Simulation summary

Calculations on hexagonal Pb(SeH)I (P6₃mc) with r2SCAN with spin–orbit coupling yield a spin-splitting energy ΔE (VB) of 120 meV, a magnitude of the conduction-band spin splitting of 51 meV and a spin-splitting coefficient αCB of 0.81 eV Å.
Calculations on orthorhombic K₂BeTe₂ (Ibam) with r2SCAN with spin–orbit coupling yield a spin-splitting energy ΔE (VB) of 0.00 meV, a spin-splitting coefficient αVB of 0.00 eV Å, a magnitude of the conduction-band spin splitting of 0.00 meV and a spin-splitting coefficient αCB of 0.00 eV Å.
With r2SCAN with spin–orbit coupling, we obtain for BaCaGeS4 (P21/m) a spin-splitting energy ΔE (VB) of 0.00 meV, a spin-splitting coefficient αVB of 0.00 eV Å, a magnitude of the conduction-band spin splitting of 0.00 meV and a spin-splitting coefficient αCB of 0.00 eV Å.
With r2SCAN with spin–orbit coupling, we obtain for monoclinic KAu(SO₄)₂ (C2/c) a spin-splitting energy ΔE (VB) of 0.00 meV, a spin-splitting coefficient αVB of 0.00 eV Å, a magnitude of the conduction-band spin splitting of 0.00 meV and a spin-splitting coefficient αCB of 0.00 eV Å.
With r2SCAN with spin–orbit coupling, we obtain for monoclinic K₂Cd(N₃)₄ (C2/m) a spin-splitting energy ΔE (VB) of 0.00 meV, a spin-splitting coefficient αVB of 0.00 eV Å, a magnitude of the conduction-band spin splitting of 0.00 meV and a spin-splitting coefficient αCB of 0.00 eV Å.
Calculations on rhombohedral MgGa₂S₄ (R3̄m) with r2SCAN with spin–orbit coupling yield a spin-splitting energy ΔE (VB) of 0.00 meV, a spin-splitting coefficient αVB of 0.00 eV Å, a magnitude of the conduction-band spin splitting of 0.00 meV and a spin-splitting coefficient αCB of 0.00 eV Å.
Calculations on rhombohedral La₃YO₆ (R3̄) with r2SCAN with spin–orbit coupling yield a spin-splitting energy ΔE (VB) of 0.00 meV, a spin-splitting coefficient αVB of 0.00 eV Å, a magnitude of the conduction-band spin splitting of 0.00 meV and a spin-splitting coefficient αCB of 0.00 eV Å.
With r2SCAN with spin–orbit coupling, we obtain for monoclinic NaHgAlCl₄ (P2₁/m) a spin-splitting energy ΔE (VB) of 0.00 meV, a spin-splitting coefficient αVB of 0.00 eV Å, a magnitude of the conduction-band spin splitting of 0.00 meV and a spin-splitting coefficient αCB of 0.00 eV Å.
With r2SCAN with spin–orbit coupling, we obtain for Na2AgRhBr6 (R3) a spin-splitting energy ΔE (VB) of 7 meV, a spin-splitting coefficient αVB of 0.12 eV Å and a magnitude of the conduction-band spin splitting of 0.00 meV.
With r2SCAN with spin–orbit coupling, we obtain for orthorhombic Ti₂N₂BrCl (Pmm2) a spin-splitting energy ΔE (VB) of 0.00 meV and a magnitude of the conduction-band spin splitting of 0.00 meV.
With r2SCAN with spin–orbit coupling, we obtain for Cu2ZnGeSe2S2 (Pmn21) a spin-splitting energy ΔE (VB) of 2 meV, a spin-splitting coefficient αVB of 0.19 eV Å, a magnitude of the conduction-band spin splitting of 3 meV and a spin-splitting coefficient αCB of 0.33 eV Å.
With r2SCAN with spin–orbit coupling, we obtain for tetragonal Cs₂SeCl₄ (I4/mmm) a spin-splitting energy ΔE (VB) of 0.00 meV, a spin-splitting coefficient αVB of 0.00 eV Å, a magnitude of the conduction-band spin splitting of 0.00 meV and a spin-splitting coefficient αCB of 0.00 eV Å.
With r2SCAN with spin–orbit coupling, we obtain for monoclinic NaZn₃F₇ (C2/c) a spin-splitting energy ΔE (VB) of 0.00 meV, a spin-splitting coefficient αVB of 0.00 eV Å, a magnitude of the conduction-band spin splitting of 0.00 meV and a spin-splitting coefficient αCB of 0.00 eV Å.
Calculations on orthorhombic KCuThS₃ (Cmcm) with r2SCAN with spin–orbit coupling yield a spin-splitting energy ΔE (VB) of 0.00 meV, a spin-splitting coefficient αVB of 0.00 eV Å, a magnitude of the conduction-band spin splitting of 0.00 meV and a spin-splitting coefficient αCB of 0.00 eV Å.
With r2SCAN with spin–orbit coupling, we obtain for orthorhombic Mg₃WN₄ (Pmn2₁) a spin-splitting energy ΔE (VB) of 1 meV and a magnitude of the conduction-band spin splitting of 1 meV.
With r2SCAN with spin–orbit coupling, we obtain for Rb2HfI5Br (I4mm) a spin-splitting energy ΔE (VB) of 0.00 meV, a spin-splitting coefficient αVB of 0.10 eV Å and a magnitude of the conduction-band spin splitting of 0.00 meV.
Calculations on trigonal Ba₆N₃H₂Cl (P3̄m1) with r2SCAN with spin–orbit coupling yield a spin-splitting energy ΔE (VB) of 0.00 meV, a spin-splitting coefficient αVB of 0.00 eV Å, a magnitude of the conduction-band spin splitting of 0.00 meV and a spin-splitting coefficient αCB of 0.00 eV Å.
With r2SCAN with spin–orbit coupling, we obtain for NaIO3 (Pnma) a spin-splitting energy ΔE (VB) of 0.00 meV, a spin-splitting coefficient αVB of 0.00 eV Å, a magnitude of the conduction-band spin splitting of 0.00 meV and a spin-splitting coefficient αCB of 0.00 eV Å.
Calculations on Cs2Li2P2S6 (C2/m) with r2SCAN with spin–orbit coupling yield a spin-splitting energy ΔE (VB) of 0.00 meV, a spin-splitting coefficient αVB of 0.00 eV Å, a magnitude of the conduction-band spin splitting of 0.00 meV and a spin-splitting coefficient αCB of 0.00 eV Å.
Calculations on monoclinic C₆H₈ClNO₃ (P2₁/c) with r2SCAN with spin–orbit coupling yield a spin-splitting energy ΔE (VB) of 0.00 meV, a spin-splitting coefficient αVB of 0.00 eV Å, a magnitude of the conduction-band spin splitting of 0.00 meV and a spin-splitting coefficient αCB of 0.00 eV Å.
With r2SCAN with spin–orbit coupling, we obtain for C5H10Ag2N4S2 (P2/c) a spin-splitting energy ΔE (VB) of 0.00 meV, a spin-splitting coefficient αVB of 0.00 eV Å, a magnitude of the conduction-band spin splitting of 0.00 meV and a spin-splitting coefficient αCB of 0.00 eV Å.
With r2SCAN with spin–orbit coupling, we obtain for monoclinic In₂GaAlS₆ (C2/c) a spin-splitting energy ΔE (VB) of 0.00 meV, a spin-splitting coefficient αVB of 0.00 eV Å, a magnitude of the conduction-band spin splitting of 0.00 meV and a spin-splitting coefficient αCB of 0.00 eV Å.
With r2SCAN with spin–orbit coupling, we obtain for V2O3(SeO3)2 (P21/c) a spin-splitting energy ΔE (VB) of 0.00 meV, a spin-splitting coefficient αVB of 0.00 eV Å, a magnitude of the conduction-band spin splitting of 0.00 meV and a spin-splitting coefficient αCB of 0.00 eV Å.
Calculations on orthorhombic Rb₃PaO₄ (Cmmm) with r2SCAN with spin–orbit coupling yield a spin-splitting energy ΔE (VB) of 0.00 meV, a spin-splitting coefficient αVB of 0.00 eV Å, a magnitude of the conduction-band spin splitting of 0.00 meV and a spin-splitting coefficient αCB of 0.00 eV Å.
With r2SCAN with spin–orbit coupling, we obtain for Cs2LaYSe4 (P-3m1) a spin-splitting energy ΔE (VB) of 0.00 meV, a spin-splitting coefficient αVB of 0.00 eV Å, a magnitude of the conduction-band spin splitting of 0.00 meV and a spin-splitting coefficient αCB of 0.00 eV Å.
Calculations on CsClO3 (R3m) with r2SCAN with spin–orbit coupling yield a spin-splitting energy ΔE (VB) of 4 meV, a spin-splitting coefficient αVB of 0.05 eV Å and a magnitude of the conduction-band spin splitting of 0.00 meV.
Calculations on rhombohedral AgRhSe₂ (R3̄m) with r2SCAN with spin–orbit coupling yield a spin-splitting energy ΔE (VB) of 0.00 meV, a spin-splitting coefficient αVB of 0.00 eV Å, a magnitude of the conduction-band spin splitting of 0.00 meV and a spin-splitting coefficient αCB of 0.00 eV Å.
Calculations on NaSc(HPO4)2 (Cc) with r2SCAN with spin–orbit coupling yield a spin-splitting energy ΔE (VB) of 0.00 meV and a magnitude of the conduction-band spin splitting of 0.00 meV.
With r2SCAN with spin–orbit coupling, we obtain for SrAl2Si2O8 (P-3c1) a spin-splitting energy ΔE (VB) of 0.00 meV, a spin-splitting coefficient αVB of 0.00 eV Å, a magnitude of the conduction-band spin splitting of 0.00 meV and a spin-splitting coefficient αCB of 0.00 eV Å.
Calculations on Sn3S2I2 (C2/m) with r2SCAN with spin–orbit coupling yield a spin-splitting energy ΔE (VB) of 0.00 meV, a spin-splitting coefficient αVB of 0.00 eV Å, a magnitude of the conduction-band spin splitting of 0.00 meV and a spin-splitting coefficient αCB of 0.00 eV Å.
Calculations on C7H4BClF3KO (P21/c) with r2SCAN with spin–orbit coupling yield a spin-splitting energy ΔE (VB) of 0.00 meV, a spin-splitting coefficient αVB of 0.00 eV Å, a magnitude of the conduction-band spin splitting of 0.00 meV and a spin-splitting coefficient αCB of 0.00 eV Å.
Calculations on monoclinic C₂Br₂F₄ (P2₁/c) with r2SCAN with spin–orbit coupling yield a spin-splitting energy ΔE (VB) of 0.00 meV, a spin-splitting coefficient αVB of 0.00 eV Å, a magnitude of the conduction-band spin splitting of 0.00 meV and a spin-splitting coefficient αCB of 0.00 eV Å.